Relaxed structures from a DFT study of Na on Cd's site at the Te core of the 30° Shockley partial in CdTe (F-43m)

They can include metastable forms and reference structures, such as a clean host or a free molecule. Learned potentials proposed many of the starting structures, and made any amorphous part.

The host after the guest has left (288 Cd and 288 Te atoms), relaxed in r2SCAN:
576
Lattice="24.8616 -22.7179 1.0841 23.4425 22.7179 -1.3517 0 0 18.5481" pbc="T T T"
Te 14.403 10.822 -0.661
Cd 33.177 11.869 -0.665
Te 30.517 10.882 -0.55
Te 19.813 7.064 -0.483
Te 27.884 7.083 -0.455
Cd 30.539 8.058 -0.528
Te 22.475 10.845 -0.486
Cd 17.086 11.756 -0.548
Cd 25.152 11.799 -0.487
Te 17.119 14.619 -0.548
Te 25.169 14.638 -0.462
Cd 19.812 15.55 -0.47
Cd 27.848 15.609 -0.504
Cd 27.952 4.252 -0.358
Cd 22.488 8.001 -0.444
Te 19.874 18.402 -0.389
Te 27.893 18.441 -0.422
Cd 22.571 19.367 -0.369
Te 30.873 -0.513 -0.128
Cd 17.521 0.465 -0.052
Cd 25.519 0.465 -0.137
Cd 33.482 0.511 -0.128
Te 20.367 -4.265 0.135
Cd 31.096 -3.353 0.109
Cd 23.021 -3.316 0.063
Te 36.615 -4.218 0.205
Te 17.769 -8.049 0.35
Cd 36.594 -7.106 0.323
Cd 15.026 -3.29 0.31
Cd 12.418 -7.093 0.614
Cd 39.325 -3.392 0.608
Te 9.735 -8.035 0.734
Te 12.394 -4.289 0.713
Cd 7.136 -3.291 0.842
Te 39.587 -0.512 0.909
Te 47.579 -0.505 0.858
Cd 44.935 0.463 0.918
Te 7.242 -0.457 0.951
Cd 4.605 0.497 1.086
Cd 12.507 0.294 1.197
Te 4.877 3.329 1.327
Cd 39.95 4.374 1.325
Cd 7.607 4.242 1.359
Te 39.927 7.175 1.409
Te 13.033 3.163 1.55
Te 7.656 7.097 1.451
Cd 37.23 0.754 1.569
Te 37.248 3.509 1.639
Cd 10.378 7.952 1.602
Cd 34.534 8.129 1.629
Te 34.531 10.937 1.644
Cd 13.06 11.783 1.645
Te 15.736 6.966 1.741
Cd 15.741 4.068 1.808
Te 31.897 7.112 1.788
Cd 18.405 7.943 1.826
Te 18.43 10.808 1.775
Te 26.501 10.86 1.83
Cd 21.11 11.759 1.831
Cd 29.17 11.827 1.774
Te 21.147 14.611 1.848
Te 29.175 14.654 1.807
Te 21.271 3.295 1.943
Cd 31.931 4.292 1.87
Te 23.859 7.074 1.878
Cd 26.526 8.025 1.863
Cd 23.831 15.572 1.86
Te 23.892 18.415 1.942
Cd 26.58 19.393 1.907
Te 29.307 3.289 1.968
Cd 23.932 4.236 1.973
Te 26.871 -0.495 2.195
Te 34.867 -0.508 2.202
Cd 21.516 0.465 2.173
Cd 29.517 0.463 2.177
Te 18.881 -0.484 2.258
Cd 24.395 -18.449 2.443
Te 24.381 -4.26 2.389
Te 32.492 -4.271 2.441
Cd 18.99 -3.312 2.438
Cd 27.048 -3.329 2.378
Te 21.708 -19.426 2.515
Te 24.467 -15.613 2.528
Cd 27.155 -14.662 2.5
Te 27.173 -11.819 2.525
Cd 29.86 -10.891 2.539
Te 21.781 -8.032 2.55
Te 29.848 -8.041 2.495
Cd 24.452 -7.094 2.488
Cd 32.535 -7.134 2.547
Cd 35.181 -3.379 2.487
Cd 19.174 -14.621 2.625
Te 35.243 -11.888 2.636
Cd 21.821 -10.859 2.572
Te 16.356 -4.281 2.625
Te 19.145 -11.805 2.67
Te 37.939 -8.059 2.658
Cd 16.419 -7.085 2.665
Cd 13.771 -10.852 2.849
Te 13.755 -8.044 2.917
Cd 40.637 -7.164 2.851
Te 40.692 -4.295 2.925
Cd 43.407 -3.374 3.015
Cd 11.082 -3.224 3.028
Cd 8.404 -7.082 3.063
Te 8.422 -4.267 3.151
Te 43.586 -0.524 3.227
Cd 40.977 0.509 3.235
Cd 8.644 0.421 3.263
Te 3.265 -0.482 3.394
Cd 0.618 0.475 3.449
Te 11.232 -0.494 3.519
Te 41.18 3.312 3.627
Te 8.928 3.275 3.675
Cd 38.588 8.117 3.74
Cd 11.701 4.027 3.889
Te 11.706 6.944 3.914
Te 35.9 7.21 3.937
Cd 35.852 4.416 3.971
Cd 14.375 7.934 4.037
Te 14.397 10.811 3.971
Cd 33.177 11.868 3.972
Te 19.809 7.052 4.149
Cd 30.539 8.058 4.11
Te 30.517 10.882 4.087
Cd 17.081 11.75 4.086
Cd 25.15 11.796 4.15
Te 17.117 14.614 4.088
Cd 27.847 15.608 4.133
Te 17.197 3.223 4.157
Te 33.283 3.316 4.196
Cd 19.848 4.2 4.237
Te 27.884 7.083 4.184
Cd 22.483 7.994 4.19
Te 22.474 10.84 4.15
Te 25.169 14.636 4.175
Cd 19.809 15.548 4.165
Te 19.874 18.401 4.247
Te 27.893 18.44 4.217
Te 14.861 -0.56 4.325
Te 25.303 3.293 4.303
Cd 27.953 4.252 4.28
Cd 22.571 19.367 4.266
Te 22.866 -0.485 4.509
Te 30.874 -0.515 4.509
Cd 25.515 0.464 4.502
Cd 33.483 0.512 4.509
Cd 17.444 0.368 4.588
Cd 28.405 -18.45 4.73
Te 28.421 -4.269 4.706
Cd 31.098 -3.355 4.747
Cd 23.013 -3.316 4.7
Te 25.706 -19.409 4.754
Cd 20.425 -18.44 4.842
Te 28.482 -15.605 4.817
Cd 31.18 -14.674 4.846
Cd 25.832 -10.878 4.844
Te 25.806 -8.039 4.808
Cd 28.485 -7.114 4.809
Te 20.355 -4.256 4.767
Te 36.615 -4.216 4.842
Te 20.469 -15.613 4.934
Cd 23.152 -14.654 4.854
Te 23.152 -11.821 4.886
Te 31.208 -11.82 4.862
Cd 33.905 -10.911 4.937
Te 33.91 -8.044 4.877
Cd 20.426 -7.079 4.868
Cd 17.8 -10.856 4.994
Te 17.764 -8.041 4.983
Cd 36.595 -7.103 4.962
Cd 15.041 -3.25 4.983
Te 15.121 -11.791 5.155
Cd 39.325 -3.391 5.245
Cd 12.416 -7.08 5.252
Te 12.397 -4.285 5.327
Te 9.736 -8.038 5.369
Cd 7.133 -3.286 5.486
Te 39.587 -0.511 5.547
Te 47.581 -0.505 5.493
Te 7.231 -0.454 5.6
Cd 44.937 0.463 5.555
Cd 4.596 0.495 5.725
Te 4.867 3.329 5.964
Cd 7.592 4.247 5.975
Cd 39.949 4.374 5.962
Te 39.926 7.175 6.045
Te 7.651 7.101 6.08
Cd 37.229 0.755 6.207
Cd 10.369 7.971 6.193
Te 13.115 3.171 6.256
Te 37.248 3.509 6.276
Cd 34.535 8.129 6.266
Te 34.53 10.937 6.282
Cd 13.065 11.778 6.28
Cd 15.773 4.161 6.423
Te 15.758 7.029 6.374
Te 31.898 7.112 6.425
Te 18.438 10.827 6.411
Cd 29.17 11.829 6.411
Te 29.178 14.657 6.444
Cd 31.932 4.292 6.508
Te 23.856 7.074 6.515
Cd 18.436 7.968 6.459
Cd 26.523 8.025 6.5
Te 26.501 10.86 6.467
Cd 21.12 11.769 6.466
Te 21.15 14.619 6.484
Cd 23.834 15.576 6.497
Cd 26.578 19.396 6.544
Cd 13.596 0.299 6.627
Te 21.263 3.296 6.575
Te 29.308 3.288 6.606
Cd 23.926 4.235 6.608
Te 23.89 18.418 6.579
Te 26.872 -0.495 6.83
Te 34.866 -0.507 6.839
Cd 21.506 0.468 6.813
Cd 29.518 0.463 6.812
Te 18.87 -0.491 6.9
Te 24.38 -4.261 7.023
Cd 27.047 -3.33 7.013
Cd 24.397 -18.449 7.08
Cd 27.157 -14.663 7.139
Te 29.848 -8.042 7.134
Cd 24.452 -7.095 7.124
Te 32.492 -4.273 7.08
Cd 35.181 -3.378 7.125
Cd 19.005 -3.314 7.092
Te 21.71 -19.426 7.152
Te 24.468 -15.613 7.166
Te 27.174 -11.82 7.163
Cd 21.821 -10.859 7.207
Cd 29.861 -10.892 7.179
Te 21.781 -8.032 7.182
Cd 32.536 -7.136 7.189
Cd 19.173 -14.621 7.26
Te 35.241 -11.876 7.261
Te 19.144 -11.804 7.305
Te 37.941 -8.062 7.294
Cd 16.419 -7.099 7.31
Te 16.369 -4.29 7.267
Cd 13.77 -10.854 7.486
Cd 40.638 -7.165 7.488
Te 13.752 -8.045 7.553
Te 40.693 -4.296 7.562
Cd 8.409 -7.081 7.696
Cd 43.408 -3.375 7.652
Cd 11.121 -3.284 7.673
Te 8.437 -4.263 7.786
Te 43.587 -0.524 7.863
Cd 8.576 0.53 7.901
Cd 40.978 0.509 7.872
Te 3.262 -0.48 8.036
Te 11.186 -0.48 7.966
Cd 0.615 0.475 8.088
Te 8.946 3.339 8.301
Te 41.18 3.312 8.264
Cd 38.588 8.116 8.378
Cd 11.717 4.169 8.505
Te 11.697 7.038 8.536
Cd 35.852 4.416 8.608
Te 35.9 7.21 8.575
Te 14.403 10.822 8.613
Cd 33.177 11.87 8.609
Cd 14.394 7.945 8.688
Cd 30.539 8.058 8.746
Te 30.517 10.883 8.724
Cd 17.086 11.756 8.726
Te 17.119 14.619 8.726
Te 17.208 3.275 8.786
Te 33.283 3.316 8.834
Te 19.813 7.064 8.792
Te 27.884 7.083 8.819
Cd 22.488 8.001 8.83
Te 22.475 10.845 8.788
Cd 25.152 11.799 8.787
Te 25.17 14.638 8.812
Cd 19.812 15.55 8.804
Cd 27.848 15.609 8.769
Te 25.301 3.293 8.938
Cd 19.876 4.216 8.883
Cd 27.952 4.252 8.916
Te 19.874 18.402 8.885
Te 27.893 18.442 8.852
Cd 22.572 19.367 8.905
Te 14.901 -0.51 9.139
Te 22.87 -0.486 9.142
Te 30.873 -0.513 9.146
Cd 25.518 0.465 9.137
Cd 33.482 0.512 9.146
Cd 17.521 0.465 9.223
Te 28.419 -4.268 9.342
Cd 23.021 -3.315 9.337
Te 25.706 -19.409 9.393
Cd 28.406 -18.449 9.372
Te 25.804 -8.038 9.445
Cd 28.482 -7.112 9.445
Te 20.367 -4.265 9.41
Cd 31.096 -3.353 9.383
Cd 20.425 -18.439 9.478
Te 28.486 -15.604 9.455
Cd 23.15 -14.653 9.49
Cd 31.188 -14.68 9.487
Te 23.151 -11.819 9.522
Te 31.21 -11.825 9.5
Cd 25.831 -10.877 9.481
Te 33.911 -8.056 9.516
Cd 20.431 -7.089 9.504
Te 36.615 -4.218 9.479
Te 20.468 -15.612 9.571
Cd 17.801 -10.862 9.632
Cd 33.911 -10.928 9.58
Te 17.769 -8.048 9.623
Cd 36.594 -7.106 9.597
Cd 15.025 -3.288 9.585
Te 15.121 -11.793 9.792
Cd 12.417 -7.09 9.889
Cd 39.325 -3.392 9.882
Te 9.735 -8.035 10.008
Te 12.393 -4.285 9.988
Cd 7.136 -3.292 10.115
Te 47.579 -0.505 10.132
Te 7.244 -0.458 10.225
Te 39.587 -0.512 10.183
Cd 44.935 0.463 10.192
Cd 4.607 0.497 10.36
Cd 12.488 0.293 10.467
Te 4.878 3.329 10.601
Cd 7.607 4.242 10.633
Cd 39.95 4.374 10.599
Te 7.656 7.097 10.726
Te 39.927 7.174 10.683
Cd 37.229 0.754 10.843
Te 13.031 3.16 10.823
Te 37.248 3.509 10.913
Cd 10.378 7.951 10.876
Cd 34.534 8.129 10.903
Te 34.531 10.937 10.918
Cd 13.06 11.783 10.919
Te 15.735 6.965 11.015
Te 18.43 10.807 11.049
Cd 29.17 11.827 11.048
Cd 15.74 4.066 11.081
Cd 31.931 4.292 11.144
Te 31.897 7.112 11.062
Cd 18.404 7.942 11.1
Cd 26.526 8.025 11.137
Te 26.501 10.86 11.104
Cd 21.11 11.758 11.105
Te 21.147 14.611 11.122
Te 29.175 14.654 11.081
Cd 23.831 15.572 11.134
Te 21.27 3.295 11.217
Te 29.307 3.289 11.242
Cd 23.932 4.236 11.247
Te 23.859 7.074 11.152
Te 23.892 18.415 11.216
Cd 26.58 19.393 11.181
Cd 21.515 0.465 11.447
Te 18.88 -0.484 11.533
Te 26.871 -0.495 11.468
Te 34.867 -0.508 11.476
Cd 29.517 0.463 11.45
Cd 24.395 -18.449 11.716
Te 24.381 -4.26 11.663
Te 32.492 -4.271 11.715
Cd 18.989 -3.311 11.712
Cd 27.048 -3.329 11.652
Te 21.708 -19.426 11.789
Te 24.467 -15.613 11.802
Cd 27.155 -14.662 11.774
Te 27.173 -11.819 11.799
Cd 21.821 -10.859 11.846
Cd 29.86 -10.891 11.813
Te 21.781 -8.032 11.824
Te 29.848 -8.041 11.769
Cd 24.452 -7.094 11.762
Cd 32.535 -7.134 11.821
Cd 35.181 -3.379 11.761
Cd 19.174 -14.621 11.899
Te 35.243 -11.888 11.91
Te 19.145 -11.805 11.944
Te 37.939 -8.059 11.932
Cd 16.419 -7.085 11.939
Te 16.355 -4.28 11.899
Cd 13.771 -10.851 12.123
Cd 40.637 -7.164 12.125
Te 13.755 -8.043 12.191
Te 40.692 -4.295 12.199
Cd 8.404 -7.082 12.337
Cd 43.407 -3.374 12.289
Cd 11.081 -3.223 12.304
Te 8.422 -4.267 12.425
Te 43.586 -0.524 12.5
Cd 8.641 0.421 12.539
Cd 40.977 0.509 12.509
Te 3.265 -0.482 12.667
Cd 0.618 0.475 12.722
Te 11.23 -0.492 12.799
Te 8.926 3.275 12.949
Te 41.18 3.312 12.901
Cd 38.588 8.117 13.014
Cd 11.699 4.025 13.163
Cd 35.852 4.416 13.245
Te 11.705 6.943 13.188
Te 35.9 7.21 13.211
Te 14.397 10.81 13.245
Cd 33.177 11.867 13.246
Cd 14.375 7.933 13.311
Te 17.196 3.223 13.431
Te 19.808 7.051 13.423
Cd 30.539 8.057 13.384
Te 22.473 10.84 13.424
Te 30.517 10.881 13.361
Cd 17.081 11.749 13.36
Cd 25.149 11.796 13.424
Te 17.116 14.614 13.362
Te 25.169 14.635 13.449
Cd 19.809 15.548 13.44
Cd 27.847 15.607 13.407
Te 33.283 3.316 13.47
Cd 19.847 4.199 13.511
Te 27.884 7.083 13.458
Cd 22.483 7.994 13.464
Te 19.873 18.401 13.521
Te 27.893 18.44 13.492
Cd 22.571 19.367 13.54
Te 14.86 -0.561 13.604
Te 25.303 3.292 13.577
Cd 27.953 4.252 13.554
Te 22.867 -0.485 13.783
Te 30.874 -0.515 13.783
Cd 25.516 0.464 13.776
Cd 33.482 0.512 13.782
Cd 17.444 0.368 13.864
Te 25.706 -19.409 14.028
Cd 28.406 -18.45 14.004
Te 20.354 -4.255 14.041
Te 28.421 -4.269 13.98
Cd 31.098 -3.355 14.021
Cd 23.012 -3.316 13.974
Cd 20.425 -18.44 14.116
Te 28.482 -15.605 14.09
Cd 23.151 -14.654 14.127
Cd 31.18 -14.674 14.12
Te 31.208 -11.82 14.136
Cd 25.832 -10.878 14.118
Te 25.806 -8.039 14.082
Cd 20.426 -7.079 14.142
Cd 28.484 -7.114 14.083
Te 36.615 -4.216 14.116
Te 20.469 -15.613 14.208
Te 23.152 -11.821 14.16
Cd 33.905 -10.911 14.211
Te 33.909 -8.044 14.151
Cd 36.595 -7.104 14.236
Cd 17.8 -10.857 14.268
Te 17.764 -8.042 14.257
Cd 15.042 -3.252 14.259
Te 15.121 -11.792 14.428
Cd 12.415 -7.081 14.526
Cd 39.325 -3.391 14.519
Te 9.736 -8.038 14.644
Te 12.397 -4.286 14.602
Cd 7.133 -3.287 14.761
Te 39.587 -0.511 14.821
Te 47.581 -0.505 14.767
Cd 44.937 0.463 14.828
Te 7.229 -0.454 14.876
Cd 4.595 0.495 14.999
Te 4.867 3.328 15.238
Cd 7.591 4.247 15.249
Cd 39.949 4.374 15.236
Te 39.926 7.175 15.319
Te 7.651 7.101 15.354
Cd 37.229 0.754 15.48
Te 13.113 3.171 15.53
Cd 10.369 7.971 15.467
Cd 34.534 8.128 15.54
Te 37.248 3.509 15.55
Te 15.757 7.028 15.648
Te 34.53 10.936 15.556
Cd 13.065 11.777 15.554
Cd 15.771 4.159 15.698
Te 31.898 7.111 15.699
Cd 18.436 7.967 15.733
Te 18.438 10.827 15.685
Te 26.501 10.86 15.741
Cd 21.119 11.768 15.74
Cd 29.17 11.829 15.685
Te 29.178 14.657 15.718
Te 21.263 3.296 15.849
Cd 31.932 4.292 15.782
Te 23.856 7.074 15.789
Cd 26.523 8.025 15.774
Te 21.15 14.618 15.758
Cd 23.834 15.576 15.771
Cd 26.577 19.396 15.818
Cd 13.578 0.298 15.897
Te 29.308 3.288 15.88
Cd 23.926 4.235 15.882
Te 23.89 18.418 15.853
Te 26.873 -0.496 16.104
Te 34.866 -0.508 16.113
Cd 21.509 0.469 16.087
Cd 29.519 0.463 16.086
Te 18.873 -0.49 16.175
Te 24.38 -4.261 16.296
Cd 27.047 -3.33 16.287
Te 21.71 -19.426 16.426
Cd 24.397 -18.449 16.354
Te 24.468 -15.613 16.44
Cd 27.157 -14.663 16.413
Te 27.174 -11.82 16.437
Te 29.848 -8.042 16.408
Cd 24.452 -7.095 16.398
Te 32.492 -4.273 16.354
Cd 35.181 -3.378 16.399
Cd 19.005 -3.314 16.366
Cd 19.173 -14.621 16.535
Te 35.241 -11.876 16.535
Cd 21.821 -10.859 16.481
Cd 29.861 -10.892 16.453
Te 21.781 -8.032 16.456
Cd 32.536 -7.136 16.463
Te 16.369 -4.294 16.541
Te 19.144 -11.804 16.579
Te 37.941 -8.063 16.568
Cd 16.42 -7.102 16.584
Cd 13.77 -10.855 16.76
Te 13.752 -8.047 16.826
Cd 40.638 -7.165 16.762
Te 40.693 -4.296 16.836
Cd 43.408 -3.374 16.926
Cd 11.121 -3.287 16.949
Cd 8.409 -7.081 16.971
Te 8.436 -4.264 17.06
Te 43.587 -0.524 17.136
Cd 40.978 0.509 17.146
Te 11.183 -0.484 17.25
Cd 8.576 0.528 17.176
Te 3.26 -0.48 17.31
Cd 0.614 0.476 17.362
Te 41.18 3.312 17.538
Te 8.945 3.338 17.575
Cd 38.587 8.115 17.652
Cd 11.716 4.169 17.779
Te 11.697 7.038 17.81
Te 35.9 7.209 17.849
Cd 35.852 4.415 17.882
Cd 14.394 7.945 17.963
Te 17.208 3.275 18.06
Te 33.283 3.316 18.108
Te 25.301 3.293 18.212
Cd 19.876 4.216 18.157
Te 14.904 -0.514 18.404
Te 22.871 -0.486 18.416
Cd 28.405 -18.448 18.646
Te 28.419 -4.268 18.616
Te 25.706 -19.409 18.667
Te 28.486 -15.604 18.729
Te 25.804 -8.038 18.719
Cd 28.482 -7.113 18.72
Cd 20.425 -18.439 18.752
Te 20.468 -15.612 18.845
Cd 23.15 -14.653 18.764
Cd 31.188 -14.68 18.761
Te 23.15 -11.819 18.796
Te 31.21 -11.825 18.775
Cd 25.831 -10.877 18.755
Te 33.911 -8.056 18.79
Cd 20.431 -7.089 18.779
Cd 17.801 -10.863 18.907
Cd 33.911 -10.928 18.854
Te 15.121 -11.793 19.066
